Relaxed structures from a DFT study of adsorbed atomic B on the (100) surface of Cu (Fm-3m); unreconstructed, with the step along [011], on the vicinal (9 -1 1) surface with terraces 11.4 Å wide, one B per 7.6 Å of step

They can include metastable forms, forms that only their symmetry keeps from distorting, and reference structures, such as a clean host or a free molecule. Many lattices were held, and may come from another functional.

A slab (1 B and 81 Cu atoms), relaxed in PBEsol with the first 39 atoms held:
82
Lattice="7.5721 0 0 3.786 11.4974 0 0 0 24.2" pbc="T T F"
Cu 1.262 2.078 5.507
Cu 3.786 2.078 5.507
Cu 6.31 2.078 5.507
Cu 3.786 4.571 5.898
Cu 6.31 4.571 5.898
Cu 8.834 4.571 5.898
Cu 3.786 7.065 6.29
Cu 6.31 7.065 6.29
Cu 8.834 7.065 6.29
Cu 3.786 9.558 6.682
Cu 6.31 9.558 6.682
Cu 8.834 9.558 6.682
Cu 2.524 0.554 7.074
Cu 5.048 0.554 7.074
Cu 7.572 0.554 7.074
Cu 2.524 3.048 7.466
Cu 5.048 3.048 7.466
Cu 7.572 3.048 7.466
Cu 2.524 5.541 7.857
Cu 5.048 5.541 7.857
Cu 7.572 5.541 7.857
Cu 5.048 8.034 8.249
Cu 7.572 8.034 8.249
Cu 10.096 8.034 8.249
Cu 5.048 10.528 8.641
Cu 7.572 10.528 8.641
Cu 10.096 10.528 8.641
Cu 1.262 1.524 9.033
Cu 3.786 1.524 9.033
Cu 6.31 1.524 9.033
Cu 3.786 4.017 9.425
Cu 6.31 4.017 9.425
Cu 8.834 4.017 9.425
Cu 3.786 6.511 9.816
Cu 6.31 6.511 9.816
Cu 8.834 6.511 9.816
Cu 3.786 9.004 10.208
Cu 6.31 9.004 10.208
Cu 8.834 9.004 10.208
Cu 0.001 0.001 10.608
Cu 2.523 0.001 10.608
Cu 8.834 11.496 10.599
Cu 2.522 2.481 11.012
Cu 5.048 2.485 11.008
Cu 7.574 2.481 11.012
Cu 2.522 4.973 11.392
Cu 5.048 4.973 11.386
Cu 7.574 4.973 11.392
Cu 2.523 7.474 11.777
Cu 5.048 7.476 11.767
Cu 7.573 7.474 11.777
Cu 5.048 9.965 12.172
Cu 7.572 9.981 12.173
Cu 10.096 9.981 12.173
Cu 1.262 0.939 12.599
Cu 3.792 0.945 12.589
Cu 6.304 0.945 12.589
Cu 1.262 3.443 12.994
Cu 3.782 3.448 12.972
Cu 6.314 3.448 12.972
Cu 3.786 5.943 13.337
Cu 6.31 5.943 13.337
Cu 8.834 5.948 13.353
Cu 3.788 8.435 13.718
Cu 6.308 8.435 13.718
Cu 8.834 8.465 13.714
Cu 3.787 10.93 14.174
Cu 6.309 10.93 14.174
Cu 8.834 10.996 14.207
Cu 5.048 1.959 14.507
Cu 2.598 1.853 14.571
Cu 7.498 1.853 14.571
Cu 5.048 4.423 14.871
Cu 2.597 4.506 14.972
Cu 7.499 4.506 14.972
B 1.262 3.113 15.201
Cu 2.528 6.95 15.249
Cu 5.048 6.871 15.246
Cu 7.568 6.95 15.249
Cu 5.048 9.331 15.597
Cu 7.577 9.383 15.595
Cu 10.091 9.383 15.595

A slab (1 B and 81 Cu atoms), relaxed in PBEsol with the first 39 atoms held:
82
Lattice="7.5721 0 0 3.786 11.4974 0 0 0 24.2" pbc="T T F"
Cu 1.262 2.078 5.507
Cu 3.786 2.078 5.507
Cu 6.31 2.078 5.507
Cu 3.786 4.571 5.898
Cu 6.31 4.571 5.898
Cu 8.834 4.571 5.898
Cu 3.786 7.065 6.29
Cu 6.31 7.065 6.29
Cu 8.834 7.065 6.29
Cu 3.786 9.558 6.682
Cu 6.31 9.558 6.682
Cu 8.834 9.558 6.682
Cu 2.524 0.554 7.074
Cu 5.048 0.554 7.074
Cu 7.572 0.554 7.074
Cu 2.524 3.048 7.466
Cu 5.048 3.048 7.466
Cu 7.572 3.048 7.466
Cu 2.524 5.541 7.857
Cu 5.048 5.541 7.857
Cu 7.572 5.541 7.857
Cu 5.048 8.034 8.249
Cu 7.572 8.034 8.249
Cu 10.096 8.034 8.249
Cu 5.048 10.528 8.641
Cu 7.572 10.528 8.641
Cu 10.096 10.528 8.641
Cu 1.262 1.524 9.033
Cu 3.786 1.524 9.033
Cu 6.31 1.524 9.033
Cu 3.786 4.017 9.425
Cu 6.31 4.017 9.425
Cu 8.834 4.017 9.425
Cu 3.786 6.511 9.816
Cu 6.31 6.511 9.816
Cu 8.834 6.511 9.816
Cu 3.786 9.004 10.208
Cu 6.31 9.004 10.208
Cu 8.834 9.004 10.208
Cu 3.786 11.495 10.61
Cu 6.311 11.496 10.605
Cu 8.833 11.496 10.605
Cu 2.518 2.486 10.993
Cu 5.054 2.486 10.993
Cu 7.572 2.481 11.002
Cu 2.524 4.979 11.387
Cu 5.048 4.979 11.387
Cu 7.572 4.975 11.378
Cu 2.525 7.478 11.784
Cu 5.047 7.478 11.784
Cu 7.572 7.476 11.779
Cu 5.047 9.976 12.191
Cu 7.572 9.975 12.175
Cu 10.097 9.976 12.191
Cu 1.262 0.946 12.59
Cu 6.31 0.946 12.59
Cu 3.786 0.957 12.565
Cu 3.786 3.438 12.949
Cu 1.259 3.449 12.957
Cu 6.313 3.449 12.957
Cu 6.31 5.943 13.34
Cu 8.834 5.943 13.34
Cu 3.786 5.935 13.354
Cu 3.786 8.434 13.747
Cu 6.308 8.446 13.727
Cu 8.836 8.446 13.727
Cu 3.786 10.99 14.199
Cu 6.325 10.981 14.176
Cu 8.819 10.981 14.176
Cu 2.525 1.936 14.491
Cu 5.047 1.936 14.491
Cu 7.572 1.97 14.501
Cu 2.52 4.385 14.856
Cu 5.052 4.385 14.856
Cu 7.572 4.457 14.871
Cu 7.572 6.924 15.249
Cu 2.457 6.808 15.326
Cu 5.115 6.808 15.326
Cu 7.572 9.387 15.597
Cu 5.116 9.453 15.649
Cu 10.028 9.453 15.649
B 3.786 8.077 15.969

A slab (1 B and 81 Cu atoms), relaxed in PBEsol with the first 39 atoms held:
82
Lattice="7.5721 0 0 3.786 11.4974 0 0 0 24.2" pbc="T T F"
Cu 1.262 2.078 5.507
Cu 3.786 2.078 5.507
Cu 6.31 2.078 5.507
Cu 3.786 4.571 5.898
Cu 6.31 4.571 5.898
Cu 8.834 4.571 5.898
Cu 3.786 7.065 6.29
Cu 6.31 7.065 6.29
Cu 8.834 7.065 6.29
Cu 3.786 9.558 6.682
Cu 6.31 9.558 6.682
Cu 8.834 9.558 6.682
Cu 2.524 0.554 7.074
Cu 5.048 0.554 7.074
Cu 7.572 0.554 7.074
Cu 2.524 3.048 7.466
Cu 5.048 3.048 7.466
Cu 7.572 3.048 7.466
Cu 2.524 5.541 7.857
Cu 5.048 5.541 7.857
Cu 7.572 5.541 7.857
Cu 5.048 8.034 8.249
Cu 7.572 8.034 8.249
Cu 10.096 8.034 8.249
Cu 5.048 10.528 8.641
Cu 7.572 10.528 8.641
Cu 10.096 10.528 8.641
Cu 1.262 1.524 9.033
Cu 3.786 1.524 9.033
Cu 6.31 1.524 9.033
Cu 3.786 4.017 9.425
Cu 6.31 4.017 9.425
Cu 8.834 4.017 9.425
Cu 3.786 6.511 9.816
Cu 6.31 6.511 9.816
Cu 8.834 6.511 9.816
Cu 3.786 9.004 10.208
Cu 6.31 9.004 10.208
Cu 8.834 9.004 10.208
Cu 2.526 -0.001 10.607
Cu 5.046 -0.001 10.607
Cu 7.572 0.01 10.599
Cu 2.527 2.482 11.012
Cu 5.045 2.482 11.012
Cu 7.572 2.501 11.004
Cu 2.522 4.97 11.391
Cu 5.051 4.97 11.391
Cu 7.572 4.978 11.389
Cu 2.522 7.475 11.775
Cu 5.05 7.475 11.775
Cu 7.572 7.471 11.778
Cu 5.036 9.973 12.158
Cu 7.572 9.97 12.186
Cu 10.108 9.973 12.158
Cu 3.786 0.937 12.607
Cu 1.25 0.971 12.576
Cu 6.322 0.971 12.576
Cu 1.269 3.448 12.986
Cu 3.786 3.434 12.982
Cu 6.304 3.448 12.986
Cu 3.786 5.943 13.332
Cu 6.315 5.948 13.351
Cu 8.829 5.948 13.351
Cu 3.786 8.449 13.723
Cu 6.309 8.446 13.725
Cu 8.835 8.446 13.725
Cu 6.167 10.944 14.149
Cu 8.977 10.944 14.149
Cu 3.786 10.96 14.195
Cu 7.572 1.953 14.505
Cu 2.504 1.947 14.611
Cu 5.068 1.947 14.611
Cu 2.524 4.435 14.873
Cu 5.048 4.435 14.873
Cu 7.572 4.448 14.88
B 3.786 0.46 15.055
Cu 2.527 6.895 15.24
Cu 5.045 6.895 15.24
Cu 7.572 6.996 15.263
Cu 5.04 9.32 15.623
Cu 10.104 9.32 15.623
Cu 7.572 9.615 15.553

A slab (1 B and 81 Cu atoms), relaxed in PBEsol with the first 39 atoms held:
82
Lattice="7.5721 0 0 3.786 11.4974 0 0 0 24.2" pbc="T T F"
Cu 1.262 2.078 5.507
Cu 3.786 2.078 5.507
Cu 6.31 2.078 5.507
Cu 3.786 4.571 5.898
Cu 6.31 4.571 5.898
Cu 8.834 4.571 5.898
Cu 3.786 7.065 6.29
Cu 6.31 7.065 6.29
Cu 8.834 7.065 6.29
Cu 3.786 9.558 6.682
Cu 6.31 9.558 6.682
Cu 8.834 9.558 6.682
Cu 2.524 0.554 7.074
Cu 5.048 0.554 7.074
Cu 7.572 0.554 7.074
Cu 2.524 3.048 7.466
Cu 5.048 3.048 7.466
Cu 7.572 3.048 7.466
Cu 2.524 5.541 7.857
Cu 5.048 5.541 7.857
Cu 7.572 5.541 7.857
Cu 5.048 8.034 8.249
Cu 7.572 8.034 8.249
Cu 10.096 8.034 8.249
Cu 5.048 10.528 8.641
Cu 7.572 10.528 8.641
Cu 10.096 10.528 8.641
Cu 1.262 1.524 9.033
Cu 3.786 1.524 9.033
Cu 6.31 1.524 9.033
Cu 3.786 4.017 9.425
Cu 6.31 4.017 9.425
Cu 8.834 4.017 9.425
Cu 3.786 6.511 9.816
Cu 6.31 6.511 9.816
Cu 8.834 6.511 9.816
Cu 3.786 9.004 10.208
Cu 6.31 9.004 10.208
Cu 8.834 9.004 10.208
Cu 2.524 0.01 10.597
Cu 3.785 11.495 10.604
Cu 8.835 11.495 10.604
Cu 2.524 2.502 11.003
Cu 5.05 2.482 11.01
Cu 7.57 2.482 11.01
Cu 2.524 4.976 11.392
Cu 5.045 4.968 11.393
Cu 7.575 4.968 11.393
Cu 2.524 7.465 11.778
Cu 5.047 7.469 11.777
Cu 7.574 7.469 11.777
Cu 5.061 9.968 12.152
Cu 7.559 9.968 12.152
Cu 10.096 9.964 12.181
Cu 6.31 0.934 12.598
Cu 1.275 0.971 12.57
Cu 3.773 0.971 12.57
Cu 1.255 3.445 12.99
Cu 3.793 3.445 12.99
Cu 6.31 3.426 12.982
Cu 6.31 5.932 13.336
Cu 3.781 5.943 13.357
Cu 8.839 5.943 13.357
Cu 3.786 8.442 13.724
Cu 6.31 8.442 13.722
Cu 8.834 8.442 13.724
Cu 3.932 10.94 14.132
Cu 8.688 10.94 14.132
Cu 6.31 10.957 14.188
Cu 2.524 1.95 14.506
Cu 5.033 1.93 14.608
Cu 7.587 1.93 14.608
Cu 2.524 4.449 14.887
Cu 5.049 4.422 14.877
Cu 7.571 4.422 14.877
B 6.31 0.436 15.063
Cu 5.051 6.888 15.241
Cu 7.57 6.888 15.241
Cu 2.524 7.007 15.269
Cu 5.054 9.318 15.617
Cu 7.566 9.318 15.617
Cu 10.096 9.637 15.55
